First-principles data

Crystal  Case  Method  Remark  Layer 2 contribution to the CBM (layers counted from the bottom) [%]  Layer 3 contribution to the CBM (layers counted from the bottom) [%]
trilayer with MoSe2 outer layers and a WSe2 middle layer, arranged AbA CaC AcA starting from the lowest layer  stacking written from the bottom layer up, anion sites capitalized, lattice mismatch fully accommodated by strain  rev-vdW-DF2 with spin-orbit coupling  not checked against measurements  42  36
a stack of WS2, MoS2 and WS2 (bottom to top) in AbA BcB AbA stacking  sites lettered from the bottom, anions in capitals, strained to a common lattice  rev-vdW-DF2 with spin-orbit coupling  not checked against measurements  52  24
3-layer stack of InSe in AbbA BccB AbbA stacking  stacking sequence read from the bottom up, capital letters denote anions  r²SCAN+rVV10  not checked against measurements  41  29
stack of α-In2Se3-type Ga2Se3 (fourfold side down), α-In2Se3-type Ga2Se3 (fourfold side down) and α-In2Se3-type Ga2Se3 (fourfold side up) (bottom to top) in AbBcA BaAcB AcBbA stacking  stacking sequence read from the bottom up, capital letters denote anions  rev-vdW-DF2 with spin-orbit coupling  not checked against measurements; rough, as the gap is nearly or fully closed  12  3
3-layer stack of H-MoTe2 in AbA BcB AbA stacking  stacking sequence read from the bottom up, capital letters denote anions  HSE06 on r²SCAN+rVV10 geometries  not checked against measurements  42  29